PBE predicts that monoclinic Hg₄SeS₃ (space group Pm) (compare: mixture) has a band-gap energy calculated with the Perdew–Burke–Ernzerhof functional of 1.58 eV.

PBE gives B20 RhSi (space group P2₁3) (compare: structure) a band-gap energy calculated with the Perdew–Burke–Ernzerhof functional of 0.00 eV.

PBE predicts that rhombohedral LuTlSe₂ (space group R-3m) (compare: mixture) has a band-gap energy calculated with the Perdew–Burke–Ernzerhof functional of 1.05 eV.

PBE gives tetragonal GaCuMn₂ (space group P4/nmm) (compare: mixture) a band-gap energy calculated with the Perdew–Burke–Ernzerhof functional of 0.00 eV.